First-principles data

Formula & Space group & Case & Functional & Result \\
\hline
C$_{4}$H$_{6}$N$_{4}$O$_{3}$Se$_{2}$ & P$\bar{1}$, No. 2 & pressurized to 1 GPa & HSE06+D3 & longest O–X distance (X = first-shell neighbor) 1.611 Å; ΔV/V -5.925 % \\
N$_{2}$OZr$_{2}$ & C2/m, No. 12 & (100) in-plane biaxial strain of +3% & r²SCAN & longest O–X distance (X = first-shell neighbor) 2.496 Å; (100) out-of-plane strain -3.527 % \\
zirconium titanate & Pmmm, No. 47 & - & r²SCAN & longest O–X distance (X = first-shell neighbor) 2.112 Å \\
C20H17ClN2O4 & P1 & at 4.5 GPa & rVV10 & longest O–X distance (X = first-shell neighbor) 1.491 Å; ΔV/V -15.46 % \\
MoO$_{6}$Sr$_{3}$ & P2$_{1}$/c, No. 14 & (100) in-plane biaxial strain of -2% & r²SCAN & longest O–X distance (X = first-shell neighbor) 1.936 Å; (100) out-of-plane strain 2.647 % \\
O & C2/m & at 1.5 GPa & r2SCAN+D3(BJ) & longest O–X distance (X = first-shell neighbor) 1.221 Å; ΔV/V -6.927 % \\
CuFeO2 & C2/m & -1.2% biaxial strain in the (001) plane & GGA-PBEsol & longest O–X distance (X = first-shell neighbor) 2.037 Å; (001) out-of-plane strain 0.556 % \\
InOTi$_{3}$ & Cmcm, No. 63 & pressurized to 3 GPa & r²SCAN & longest O–X distance (X = first-shell neighbor) 2.200 Å; ΔV/V -2.055 % \\